[PET-OMAD-S (machine-learned potential)] Ag2 Ba1 S2 Se2 Sn1 (C2, no. 5): heat of formation = -0.74 eV atom⁻¹
[HSE06] Cl1 Cs1 Li1 O2 (Cm, no. 8): heat of formation = -1.08 eV atom⁻¹
[r2SCAN+D3(BJ)] Mo2 S7 Se1 Ta2 (P3m1, no. 156): heat of formation = -1.12 eV atom⁻¹
[PBEsol] YSi2NbO8 (I-4m2): heat of formation = -3.02 eV atom⁻¹